Computed values

1. orthorhombic Sr2Zn3Sn6 [Cmcm]: HSEsol net magnetic moment μ 0.00 μB/atom
2. hexagonal ordered InTe0.5Se0.5 [P-6m2]: DFT-HSE06 calculated VBM–CBM gap 0.70 eV
3. CaSeO4 [Pnma]: diffusion Monte Carlo on cohesion (with LDA's fixed nodes, against r²SCAN) change in cohesive energy on going from DFT to diffusion QMC -0.09 eV atom⁻¹
4. hexagonal ThNiIn [P-62m]: r²SCAN+rVV10 mass density 10.62 g/cc, formation energy with respect to competing phases -31 meV/atom, atomisation energy per atom 5.16 eV atom⁻¹, density of states at the Fermi level 0.49 per eV per atom
5. triclinic MgNiAs2O6 [P1]: r²SCAN+U modulus of elasticity in shear 48 GPa, modulus of elasticity in tension 123 GPa
6. trigonal Na3InCl6 [P-31c]: the RPA on the volume (on PBEsol's orbitals) V_RPA 25.25 Å^3/atom
7. thortveitite-type Sc2Ge2O7 [C2/m]: AFQMC on cohesion (against r²SCAN) cohesive energy correction ΔE_coh from AFQMC 0.01 eV atom⁻¹
8. orthorhombic W2CoB2 [Immm], (011)-oriented surface, spin-unpolarized: DFT-r2SCAN work function 4.53 eV
9. trigonal Ir3Si2 [P-3m1], (11-20)-oriented surface: DFT-r2SCAN work function 5.11 eV
10. orthorhombic InAl2P3 [Imm2]: DFT-r2SCAN mass density 3.28 g/cc, formation energy with respect to competing phases 5 meV/atom, atomisation energy per atom 3.91 eV atom⁻¹
11. Ba3Zr2O7 [I4/mmm]: DFT-HSE06 calculated VBM–CBM gap 4.69 eV
12. trigonal BiGeTe3 [P-31m]: r²SCAN+D4 modulus of elasticity in shear 12 GPa, modulus of elasticity in tension 30 GPa
13. rhombohedral Rb2Ca(TeO3)2 [R-3m]: AFQMC on cohesion (with the RPA's size correction) E_coh (AFQMC) 4.09 eV atom⁻¹, correlation share of E_coh 50 %
14. monoclinic Ca3LaNi2 [C2/m]: DFT-r2SCAN net magnetic moment μ 0.00 μB/atom
15. tetragonal LaNiGe3 [I4mm], (100)-oriented surface, spin-unpolarized: DFT-r2SCAN work function 3.84 eV
16. rhombohedral SrPaCl6 [R-3]: derived from the RPA on the spins' coupling (on r²SCAN+U's orbitals) (remark: too small to rank the orders) energy gain of the best antiparallel spin arrangement over parallel alignment in the random phase approximation 0.0 meV per magnetic atom